DFT results

β-Ga2O3 (C2/m) with As on 4.17% of the Ga sites (1.6×10²¹ cm⁻³), periodic array of neutral dopants, site beside 6 O, at the undoped r2SCAN lattice, site symmetry m, no spin-orbit coupling
functional: TASK on r²SCAN geometries
remark: not checked against measurements; another form is close in energy, and other methods may prefer it
computed mean energy of the impurity band in the gap (above the valence band edge): 1.95 eV
computed bottom of the impurity band in the gap (above the valence band edge): 1.72 eV
computed top of the impurity band in the gap (above the valence band edge): 2.04 eV
filling of the impurity band in the gap: 100 %
share on As of the impurity band in the gap: 29 %
share on As's neighbors of the impurity band in the gap: 59 %

GaN (space group P63mc) doped with 2.7×10²¹ cm⁻³ Cl (6.25% of the N sublattice), neutral dopants in a periodic supercell, undoped r2SCAN lattice parameters, without SOC
functional: TASK on r²SCAN geometries
remark: not checked against measurements; the structure may be peculiar to so small a cell
computed mean energy of the impurity band in the gap (above the valence band edge): 2.68 eV
computed bottom of the impurity band in the gap (above the valence band edge): 1.84 eV
computed top of the impurity band in the gap (above the valence band edge): 3.02 eV
filling of the impurity band in the gap: 100 %
share on Cl of the impurity band in the gap: 1 %
share on Cl's neighbors of the impurity band in the gap: 44 %

α-Ga2O3 (R-3c) with Sb on 3.12% of the Ga sites (1.3×10²¹ cm⁻³), periodic array of neutral dopants, at the undoped r2SCAN lattice, no spin-orbit coupling
functional: HSE06 on r²SCAN geometries
remark: not checked against measurements
computed mean energy of the impurity band in the gap (above the valence band edge): 2.89 eV
computed bottom of the impurity band in the gap (above the valence band edge): 2.68 eV
computed top of the impurity band in the gap (above the valence band edge): 2.95 eV
filling of the impurity band in the gap: 100 %
share on Sb of the impurity band in the gap: 36 %
share on Sb's neighbors of the impurity band in the gap: 52 %

O-doped Ge (Fd-3m, 3.12 at.% substitutional O, 1.4×10²¹ cm⁻³), periodic array of neutral dopants, at the undoped r2SCAN lattice, site symmetry mm2, no spin-orbit coupling, conduction band edge taken at L
functional: HSE06 on r²SCAN geometries
remark: not checked against measurements; the host is distorted throughout the cell; another form is close in energy, and other methods may prefer it; its carriers are neither clearly free nor bound; the valence band edge is ill-defined
computed mean energy of the impurity band in the gap (above the valence band edge): 0.37 eV
computed bottom of the impurity band in the gap (above the valence band edge): 0.18 eV
computed top of the impurity band in the gap (above the valence band edge): 0.84 eV
filling of the impurity band in the gap: 0.0 %
share on O of the impurity band in the gap: 3 %
share on O's neighbors of the impurity band in the gap: 40 %